Simulation summary

(Ca, Hf)-codoped w-AlN with Ca on 16.7% and Hf on 16.7% of cation sites, (0001) epitaxial film, biaxial strain of -2%, alloy modelled by one Al<sub>32</sub>Ca<sub>8</sub>Hf<sub>8</sub>N<sub>48</sub> SQS, spatially uniform P reversal passing through hexagonal BN-like layers
functional: DFT (PBEsol)
remark: not checked against measurements
switching barrier: 395.7 meV per formula unit
energy of the reversed state relative to the start, with the dopants left in place: -13.7 meV per formula unit
spontaneous polarization (half the charge switched along c): 123.0 μC/cm²